Calculated properties

Q: What does revTPSS give for CoFeNd2O6 in P4/mmm (under 5 GPa pressure) (remark: doubtful: the cells may be in different spin or electronic states, so their differences needn't come from the stated change)?
A: The magnetization M is 0.96 μB per atom.

Task: estimate the optPBE-vdW result for CaMgTl2Al in I-4m2.
Answer: ΔE_f -0.12 eV/atom

Task: estimate the PBEsol result for Ga3Al5P4As4 in P1 (-1.5% [100] uniaxial strain).
Answer: distance from As to its farthest first-shell neighbor 2.716 Å and ⟨ε_⊥⟩ 0.644 %

Task: estimate the HSE06 result for Cu5AgNi2 in C2/m (+1% [001] uniaxial strain).
Answer: computed VBM–CBM gap 0.00 eV

Task: estimate the rVV10 result for C4Cl4S3 in P-1.
Answer: bulk modulus 14 GPa

Q: What does PBEsol give for NbFe2Co8 in C2/m (+5.4% shear strain between [010] and [100])?
A: The magnetization M is 1.28 μB per atom.

Task: estimate the PET-MAD-S 1.6 (machine-learned potential) result for Ag2CuPTe4 in I-4.
Answer: bulk modulus 47 GPa

Task: estimate the MACE-MPA-0 (machine-learned potential) result for TiCo4Cu in F-43m (remark: without LO-TO splitting).
Answer: highest optical phonon frequency at Γ 356 cm^-1

Task: estimate the r2SCAN result for Ni3Ge4 in R-3m.
Answer: volume per atom 14.3 A^3/atom

Task: estimate the r2SCANh result for C34H28N4 in C2/m (at 3 GPa).
Answer: computed lowest direct band-gap energy E_dir 1.561 eV

Task: estimate the PBEsol+SOC result for high-temperature tetragonal NiLa2O4.
Answer: magnetization M 0.00 μB per atom

Q: What does r2SCAN give for chalcopyrite lithium indium ditelluride in I-42d?
A: The C33 is 38.89 GPa, the C44 is 17.16 GPa, the polycrystalline Poisson's ratio ν (Hill average) is 0.304, the polycrystalline longitudinal sound velocity is 2.986 km/s, the polycrystalline shear wave velocity is 1.586 km/s and the Θ_D (elastic) is 163.8 K.

Task: estimate the PET-OMAD-S (machine-learned potential) result for Cu2Ag3Sn in Cmmm (remark: doubtful: it relaxed to a cell whose proportions differ from the given one's by over 8%).
Answer: lowest ω_opt(Γ) (< 0 if imaginary) 78.56 cm^-1

Task: estimate the DD-r2SCANH result for AuAgLa2O4 in P-1.
Answer: computed lowest direct band-gap energy E_dir 3.368 eV

Q: What does r2SCAN give for V3TaTi2C4 in P-3m1 (under 12 GPa pressure)?
A: The volume per atom is 11.0 A^3/atom.

Q: What does PET-OMAD-S+D3(BJ) (machine-learned potential) give for ZnLaMg2P3 in P63/mmc?
A: The ΔE_f is -0.78 eV/atom.